| Crystal | Symmetry | System | Method | Remark | Work function [eV] |
|---|---|---|---|---|---|
| MgY2Sc | P4mm, No. 99 | (110) facet, 7.4 Å film | r2SCAN meta-GGA | - | 3.07 |
| ZrCoSi | Pnma | (001) surface, 14.1 Å film | SG4 | - | 3.31 |
| Mo2RhNi | Pmmm, No. 47 | (110) facet, 11.0 Å film | vdW-DF-cx | - | 4.80 |
| Au4Si | - | (110)-oriented slab, about 8 Å thick, with Cd for the outermost Au | DFT (PBEsol) | - | 3.82 |
| HfAlC2 | P4/mmm, No. 123 | (110) facet, 9.0 Å film | r2SCAN meta-GGA | - | 4.33 |
| SrGa6 | P4/nbm, No. 125 | (101) facet, 7.2 Å film | HISS | doubtful: the cells may differ in a second way, such as a distortion that only some of them made, so their differences needn't come from the stated change | 3.86 |
| FeRh5Ga4 | P4/mmm | (110) surface, 6.3 Å film | HSEsol | - | 4.81 |
| MgZrAg | - | (110)-oriented slab, about 12 Å thick (on the ordered crystal's own axes), with Zn for the outermost Ag | r2SCAN meta-GGA | - | 4.04 |
| YAu4Zn3 | R-3m, No. 166 | (10-10) facet, 5.1 Å film | HSE06 hybrid DFT | - | 4.10 |
| Mn2Ge | - | (10-10) film, about 14 Å thick, with Ni for the outermost Mn | HSE06 hybrid DFT | doubtful | 4.74 |
| Ca3Mg4 | I4/mmm | (101) surface, 11.1 Å film | TASK | - | 2.98 |
| LaNiGe2 | Cmcm, No. 63 | (001) facet, 4.2 Å film | HSE06 hybrid DFT | - | 3.77 |
| In8Al | I4/mmm, No. 139 | (100) facet, 15.2 Å film | DFT-LDA | - | 4.00 |
| NiAs-type ScTe | - | (11-20) facet, 18.2 Å film | r2SCAN+SOC | - | 3.38 |
| NiNb2S4Se2 | C2/m, No. 12 | 2D sheet, 1 layer | HSE03 | - | 5.55 |
| HfMoGe | Pnma | (001) surface, 12.4 Å film | r2SCAN meta-GGA | - | 4.35 |
| ScZrIn | I4mm, No. 107 | (100) facet, 6.6 Å film | DFT (PBEsol) | - | 3.46 |
| Ge2SbSe3 | P21/m, No. 11 | 2D sheet, 2 layers | rVV10 | doubtful | 5.22 |
| EuHg | Pm-3m, No. 221 | (110) facet, 5.4 Å film | HISS | - | 2.88 |
| Cr4SnS8 | F-43m, No. 216 | (001) facet, 15.0 Å film | r2SCAN meta-GGA | doubtful | 5.55 |
| Ta2RuCoSi2 | R-3m, No. 166 | (11-20) facet, 7.8 Å film | BEEF-vdW | - | 4.65 |
| Ti2Te | I4/mmm | (001) surface, 13.1 Å film | HISS | - | 4.19 |
| ZrTa5Mo6 | Immm | (001) surface, 6.8 Å film | HSE03 | - | 4.83 |
| CaLa2Ni2 | Cmmm, No. 65 | (100) facet, 4.1 Å film | r2SCAN meta-GGA | - | 2.17 |
| Hf4ZrCu | P4/mmm, No. 123 | (110) facet, 8.8 Å film | TM | - | 3.98 |
| VMo2 | C2/m, No. 12 | (001) facet, 8.7 Å film | DFT (PBEsol) | - | 4.64 |
| D4-ordered AgSbTe2 | - | (110) facet, 9.0 Å film | DFT (PBEsol) | doubtful: the k-mesh, or the interpolation on it, may be too coarse | 4.29 |
| AuCuZn2 | Pmmn | (100) surface, 6.6 Å film | r2SCAN+D3(BJ)-ATM | - | 4.67 |
| Ir2Rh | Immm | (001) surface, 4.0 Å film | DFT (PBEsol) | - | 5.03 |
| Cr3CN | Cmcm, No. 63 | (110) facet, 10.5 Å film | v2-sregTM | - | 4.21 |
| BaIn4Ge2 | P42/mnm, No. 136 | (001) facet, 11.2 Å film | r2SCAN meta-GGA | - | 3.80 |
| RhPdAgIn | F-43m, No. 216 | (110) facet, 9.0 Å film | r2SCAN meta-GGA | - | 4.66 |